According to r2SCAN+rVV10//rev-vdW-DF2, splitting of CHCCHC* into co-products CCHC* and CH* on the (111) face of rhodium (remark: the same calculation in rev-vdW-DF2 missed its lab check; a much lower path may exist; the slab's lower magnetic state isn't used) has an activation barrier from the adsorbed reactant of 1.33 eV. At the RPBE level, the N interstitial at the coincidence interface between tetragonal WSi2(110) and Ta-terminated TaN(0001) (WC structure) (areal solute density 1/0.71 nm⁻², commensurate 4:9 surface cells, θ = 0.2°, ε(TaN) = 3.1%, 2.3%) (remark: not checked against measurements; an idealized interface, with no sites tried inside the TaN) shows a segregation energy from an interstitial site in bulk WSi2 (negative if bound) (most stable site) of -4.02 eV. At the scalar-relativistic CCSD(T) level, an isolated system of one neutral gallium atom and one neutral tungsten atom (spin-polarized (unrestricted), lowest state found) (remark: unlike r2SCAN's) shows a net number of unpaired spins (1.1 Å apart) of 1. According to RPBE//rev-vdW-DF2, the reaction Ir(Cp)* → Ir* + (Cp)* on Ir(111) (remark: DFT didn't follow the whole path) has an activation barrier from the adsorbed reactant of 1.90 eV. At the r2SCAN ΔSCF on HSE06 geometries level, a Si atom (bonded to 1 F at 1.58 Å and 3 O at 1.58 to 1.62 Å; bonded to the added F; 4.4 Å into the amorphous SiO2 from the interface) at an O vacancy with added F (charge 0; spin moment 1 μB; 3.8 Å into the amorphous SiO2 from the interface) in a stack of SiO2 on the (001) surface of Si0.75Ge0.25 constrained in plane to the silicon lattice (remark: atoms' shifts narrowly missed their lab check; one small model of the interface; the alloy is an ordered stand-in; the mean of any spin-split line; the frozen core made Si's shifts 12% too large in test molecules; includes this model's interface dipole) shows a core-level Si 2p binding-energy shift (relative to the mean line inside the Si0.75Ge0.25 without the defect) of 4.49 eV. According to r2SCAN+rVV10, tetragonal (P42/nmc) ZrO2 with Ti on 6.25% of the cation sites (stress-free, one quasi-random Zr30Ti2O64 cell) (remark: not checked against measurements; the cell is held, and may deform if free) has a mean optical permittivity of 5.16. At the r2SCAN+rVV10 level, one HF molecule in SiO2 (amorphous, densified) (saddle point at a single cell's diffusion bottleneck, in an Si6O6 ring, centered 1.8 Å from the closest atom of the guest-free glass, closest contact d(H–O) = 1.38 Å) (remark: the glass is a bond-switching model) shows a harmonic wavenumber of the guest with the glass held still (highest mode) of 3040 cm-1, a harmonic wavenumber of the guest with the glass held still (2nd highest mode) of 1130 cm-1, a harmonic wavenumber of the guest with the glass held still (3rd highest mode) of 740 cm-1, a harmonic wavenumber of the guest with the glass held still (4th highest mode) of 450 cm-1 and a harmonic wavenumber of the guest with the glass held still (5th highest mode) of 340 cm-1. At the rev-vdW-DF2 level, freestanding 2H-WS2 (monolayer, 2% biaxial tensile strain) with one adsorbed O atom (remark: not checked against measurements) shows a binding energy of the free neutral atom to the sheet (positive if bound) of 3.55 eV.